Calculated properties

Crystal, Symmetry, Functional, Remark, Energy relative to the rock-salt phase [meV per atom]
TiN, R3m, GFN1-xTB (tight binding), -, 52.94
SrO, P63/mmc, rigid-ion Morse (force field), -, 152.3
CaO, Cmcm, r2SCAN, -, 96.10
SrTe, P63/mmc, RPA@r2SCAN, -, 60.61
MgO, R-3m, LAK, doubtful: it includes the strain energy of another functional's geometry, 69.68